At the DFT (PBEsol) level, hexagonal BeZn2OTe2 (P6_3mc) (remark: without LO-TO splitting) shows a top optical phonon of 890 cm-1.